DFT results

FeGa2Se4 (P-42m, no. 111) was studied in r2SCAN, where its mean phonon frequency (Fe) equals 178 cm-1, its mean phonon frequency (Ga) equals 173 cm-1 and its mean phonon frequency (Se) equals 151 cm-1. Within r2SCAN, GaRhS3 (Pnma) is found to have a mean phonon frequency (Ga) of 184 cm-1, a mean phonon frequency (Rh) of 200 cm-1 and a mean phonon frequency (S) of 287 cm-1.